Simulation summary

an isolated pair of neutral Ti and Pt atoms (lowest electronic state found) was studied in scalar-relativistic r²SCAN, where its E(next) − E(lowest) for the electron configurations found at R = 0.3 Å equals 0.55 eV, its E(next) − E(lowest) for the electron configurations found at R = 0.35 Å equals 0.40 eV, its E(next) − E(lowest) for the electron configurations found at R = 0.45 Å equals 0.08 eV, its E(next) − E(lowest) for the electron configurations found at R = 0.5 Å equals 0.57 eV, its E(next) − E(lowest) for the electron configurations found at R = 0.6 Å equals 0.26 eV and its E(next) − E(lowest) for the electron configurations found at R = 0.7 Å equals 0.90 eV.
Within DFT (PBEsol), non-polar orthorhombic (Pbcn) HfO2 with Lu on 12.5% of the cation sites and Nb on 12.5% of the cation sites (stress-free, one quasi-random Hf24Lu4Nb4O64 cell) (remark: not checked against measurements) is found to have a pseudocubic short-axis length of 4.912 Å, an intermediate axis length of the pseudocubic unit cell of 5.205 Å and a longest pseudocubic lattice parameter of 5.726 Å.
An ordered monolayer of the thiol C2H6S (R-SH → RS* + ½ H2, R = ethyl) on adsorbate-free Au(111) surface (5.49 molecules per square nanometre, with 2 in the computational cell) was studied in rev-vdW-DF2 (remark: without the metal adatoms that real thiolates bind; without the herringbone reconstruction), where its mean count of surface attachment bonds equals 2 per molecule and its avg. bond length, adsorbate S to substrate Au equals 2.50 Å.
A boron–phosphorus defect pair (B_Si–P_Si) in beta-Si3N4 in P63/m, hexagonal (charge state 0, C1 symmetry) was studied in PBEsol at r²SCAN's lattice, where its interatomic distance d_P–N from the defect P, averaged over 4 adjacent N atoms equals 1.668 Å and its interatomic distance d_B–N from the defect B, averaged over 3 adjacent N atoms equals 1.584 Å.
Within RPBE, a 6-atom Rh cluster on bare NiAl(110) (unreacted with the surface) (remark: the same calculation in r2SCAN+rVV10 missed its lab check; a larger cell may hold a lower, longer shape) is found to have an energy of the heaped or upright form less the flat-lying form of 0.96 eV.
V_O defect in the interface region of SiO2 on Si(001) (0.0 Å into the Si from interface 1, total charge 0, reaction: Si-Si + HF → Si-F + H-Si) was studied in r2SCAN meta-GGA (remark: one path at one site in one model; an end point may not be fully relaxed; more than one step, with one saddle converged; the path dips below its start; the reactants have a lower arrangement; not checked against measurements), where its barrier for the forward reaction equals 1.40 eV.
the gas-phase reaction Ta(vinyl)Cl4 → TaHCl4 + C2H2 was studied in transition-state theory on ωB97M-V//PBE0-D3(BJ) (remark: not checked against measurements; the saddle lies below the separated products), where its log10 k_uni (s⁻¹) in the high-pressure limit at 200 °C equals -5.2, its log10 k_uni (s⁻¹) in the high-pressure limit at 300 °C equals -2.0 and its log10 k_uni (s⁻¹) in the high-pressure limit at 400 °C equals 0.3.
Within RPBE on PBEsol geometries, F interstitial at the 1/3⟨11-20⟩(0001) edge dislocation in Ru in P63/mmc, hexagonal (slip vector 1/3⟨11-20⟩, slip plane (0001), line sense along ⟨1-100⟩, linear defect density 1 per 9.3 Å) (remark: the same calculation in r2SCAN missed its lab check in other metals) is found to have a dislocation binding energy E_b (E_b > 0 means attraction) of 3.94 eV.
Within rev-vdW-DF2, the band of the bend of NH bonded to two Si (mixed with the wag of NH2 bonded to Si; the lower in wavenumber of 2 such; one mode per cell) at the reacting site after the step N-H* + SiMe3(NMe2) → N-SiMe3* + HNMe2 on Si(100)-(2×1), with one NH2 and one H on each dimer, and every NH2 on the same side of the row (1.2 nm² cell) (remark: the product may have lower forms) is found to have a harmonic wavenumber of 544 cm⁻¹.
gaseous Rh(MeCp)(C2H4) (name: (ethylene)(methylcyclopentadienyl)rhodium) was studied in ωB97M-V//ωB97X-D3(BJ), where its Rh 4d contribution to the orbital from which the electron is removed in vertical ionisation equals 50 %, its C 2p contribution to the orbital from which the electron is removed in vertical ionisation equals 46 % and its r_rms (ionized orbital, vertical ionization) equals 1.8 Å.
HF-induced Al–F bond rupture in AlF2(H2O)3-F in aqueous media (3 additional explicit waters, etchant concentration 1 mol/L, via initial coordination of the entering group to the metal) was studied in LC-ωPBE-D3(BJ)/SMD//B3LYP-D4 (remark: this method missed its lab check; ωB97M-V's barriers on metals are below measured ones), where its Gibbs free energy of activation ΔG‡ at 25 °C for the greatest climb from the reactants or any previously reached minimum equals 31.0 kJ/mol and its log10 of the per-bond transition state theory rate in s⁻¹ at 25 °C in 1 M etchant equals 7.4.
The reaction MoF6 → MoF5* + F* on bare cubic TaN(100), distorted (1.54 nm² cell) was studied in RPBE//r²SCAN+rVV10 (remark: not checked against measurements; its electronic state is in doubt; the ideal slab's distortion is peculiar to this cell), where its energy change of reaction from isolated reactants to adsorbed products equals -5.65 eV.
the reaction Ti(NH)Cl* + H* → Ti(NH)* + HCl* on N/Ti-terminated TiN(100) was studied in harmonic transition-state theory on rev-vdW-DF2 (remark: this method missed its lab check on barriers; the saddle is only one stage's, and another may be higher; freeing the products takes more than this barrier; a lower minimum lies just before the saddle; DFT didn't follow the whole path; a reactant or product has no intact minimum), where its log10(k_f/s⁻¹) at 200 °C, per site at unit coverages equals -10.4, its log10(k_f/s⁻¹) at 300 °C, per site at unit coverages equals -6.1 and its log10(k_f/s⁻¹) at 400 °C, per site at unit coverages equals -3.1.
the gas-phase dissociation Ir(acac)(CO)⁻ → Ir(acac)⁻ + CO (acac: acetylacetonato) was studied in ωB97M-V//ωB97X-D3(BJ) (remark: not checked against measurements; far from the other functionals; a ground state's spin is unsure), where its 0 K dissociation energy equals 3.74 eV.
Ti on Hf's site in HfZrO4 in Pc (polar orthorhombic phase, Hf and Zr in alternate (001) planes, charge +1, spin 1/2, about C1 symmetry, nucleus: Zr with 7 O at 2.03 to 2.29 Å, 2.29 Å from the atom with the most spin) was studied in HSE06 hybrid DFT (remark: hardly checked against measurements for such a metal; a lower, rearranged state exists; the isotropic part lacks core polarization), where its Zr-91 spin-dipolar hyperfine constant A_dip (A∥ = A_iso + 2A_dip) equals -0.65 MHz.
Within detailed balance with unit sticking on rev-vdW-DF2, SiH3OCH(CH2N(CH3)2)(CH3) on the Ni-terminated δ-Ni2Si(100) surface (b < a < c) (remark: this method missed its lab check on binding energies; some starts fell apart, so it may be short-lived) is found to have a base-10 logarithm of the desorption rate constant in s⁻¹ at 200 °C of -13.0, a base-10 logarithm of the desorption rate constant in s⁻¹ at 300 °C of -7.3 and a base-10 logarithm of the desorption rate constant in s⁻¹ at 400 °C of -3.4.